Computed values

At the r²SCAN+rVV10 level, amorphous As29Ge10In9Se52 (remark: a learned potential made the glass) shows a mean Z*_As of 1.01 e, a mean Z*_Ge of 2.37 e, a mean Z*_In of 3.02 e and a mean Z*_Se of -1.55 e. At the r²SCAN+rVV10 level, amorphous boron zirconium aluminum silicon oxynitride (B0.66Zr0.16Al0.13Si0.05O0.836N0.513) (remark: a learned potential made the glass) shows a mean Z*_Al of 2.88 e, a mean Z*_B of 2.15 e, a mean Z*_N of -2.15 e, a mean Z*_O of -1.89 e, a mean Z*_Si of 3.38 e and a mean Z*_Zr of 4.60 e. At the r²SCAN+rVV10 level, amorphous Se0.48Te0.34Ge0.18 (remark: a learned potential made the glass) shows a mean Z*_Ge of 2.47 e, a mean Z*_Se of -1.16 e and a mean Z*_Te of 0.35 e. At the r²SCAN+rVV10 level, amorphous Al62Y15Zr13La10 oxide (remark: a learned potential made the glass) shows a mean Z*_Al of 2.74 e, a mean Z*_La of 4.02 e, a mean Z*_O of -2.07 e, a mean Z*_Y of 3.64 e and a mean Z*_Zr of 4.60 e. At the r²SCAN+rVV10 level, amorphous hafnium scandium aluminum oxynitride (Hf0.7Sc0.18Al0.12O0.74N0.74) (remark: a learned potential made the glass) shows a mean Z*_Al of 2.92 e, a mean Z*_Hf of 4.80 e, a mean Z*_N of -3.27 e, a mean Z*_O of -2.66 e and a mean Z*_Sc of 3.81 e. According to r²SCAN+rVV10, amorphous AlScOx (Al:Sc = 50:50) (remark: a learned potential made the glass) has a mean Z*_Al of 2.85 e, a mean Z*_O of -2.14 e and a mean Z*_Sc of 3.58 e. At the r²SCAN+rVV10 level, amorphous Ta0.54Mg0.37Hf0.09Ox (remark: a learned potential made the glass) shows a mean Z*_Hf of 4.92 e, a mean Z*_Mg of 2.30 e, a mean Z*_O of -2.29 e and a mean Z*_Ta of 5.67 e. According to r²SCAN+rVV10, amorphous hafnium silicon oxynitride (Hf0.75Si0.25O1.556N0.296) (remark: a learned potential made the glass) has a mean Z*_Hf of 4.83 e, a mean Z*_N of -2.77 e, a mean Z*_O of -2.35 e and a mean Z*_Si of 3.43 e.